Computed values

DFT (PBE) predicts that trigonal CoCrTe2 [No. 164] has a density of states within about 0.2 eV of the Fermi level of 0.585 states/eV per atom, a mean Fermi velocity of 3.019 10⁵ m/s, a spin polarisation near the Fermi level of 3.10 % and a largest spin moment on one atom of 3.168 μB.
DFT (PBEsol) gives TaPd3 [Pm-3m] a density of states within about 0.2 eV of the Fermi level of 1.597 states/eV per atom, a mean Fermi velocity of 2.114 10⁵ m/s, a shear modulus (Hill average) of 58.78 GPa, a Young's modulus (Hill average) of 162.7 GPa, an elastic constant C11 of 318.0 GPa and an elastic constant C12 of 191.9 GPa.
DFT (PBEsol) predicts that zeta′-SnAu5 (-1.5% (0001) biaxial strain) has a density of states within about 0.2 eV of the Fermi level of 0.234 states/eV per atom.
r2SCAN meta-GGA predicts that trigonal HfMgCu2S4 [No. 164] has a density of states within about 0.2 eV of the Fermi level of 0.425 states/eV per atom.